{"compound": "ZrN", "space_group": "#225", "system": "suspended (100)-oriented film, 1.15 nm in thickness,, 5 atomic layers thick, [001] transport direction, T = 300 K", "method": "PBEsol on rescaled r2SCAN geometries", "remark": "not checked against measurements", "G_ball/W (ΔEF = -0.2 eV) [G₀/nm]": 13.8, "G_ball/W (ΔEF = -0.1 eV) [G₀/nm]": 14.4, "G_ball/W (ΔEF = +0.1 eV) [G₀/nm]": 14.3, "G_ball/W (ΔEF = +0.2 eV) [G₀/nm]": 14.5}
{"compound": "PtAl", "space_group": "#198", "system": "suspended (111)-oriented film, 0.84 nm in thickness,, 12 atomic layers thick, inequivalent surfaces, Pt termination on top, cleaved 0.87 Å above the next Al plane, current in the [101̄] direction at 300 K", "method": "PBEsol on rescaled r2SCAN geometries", "remark": "not checked against measurements", "G_ball/W (ΔEF = -0.2 eV) [G₀/nm]": 3.88, "G_ball/W (ΔEF = -0.1 eV) [G₀/nm]": 3.59, "G_ball/W (ΔEF = +0.1 eV) [G₀/nm]": 2.14, "G_ball/W (ΔEF = +0.2 eV) [G₀/nm]": 2.44}
{"compound": "MoP", "space_group": "#187", "system": "suspended (0001)-oriented film, 3.98 nm in thickness,, 25 atomic layers, Mo-terminated on both sides, T = 300 K, transport along [11̄00]", "method": "PBEsol + non-self-consistent spin-orbit coupling on rescaled r2SCAN geometries", "remark": "not checked against measurements", "G_ball/W (ΔEF = -0.2 eV) [G₀/nm]": 30.6, "G_ball/W (ΔEF = -0.1 eV) [G₀/nm]": 31.4, "G_ball/W (ΔEF = +0.1 eV) [G₀/nm]": 29.4, "G_ball/W (ΔEF = +0.2 eV) [G₀/nm]": 28.7}
{"compound": "Rh", "space_group": "Fm-3m", "system": "free-standing 3.04 nm thick (100) film, 16 atomic layers, 300 K, current along [001]", "method": "PBEsol + non-self-consistent spin-orbit coupling on rescaled r2SCAN geometries", "remark": "not checked against measurements", "ballistic conductance normalised to width [G₀/nm]": 71.4, "G_ballistic/A [×10¹⁵ S/m²]": 1.83, "ballistic conductance per unit area relative to bulk": 0.780, "conductivity relative to bulk at the same constant relaxation time": 0.597}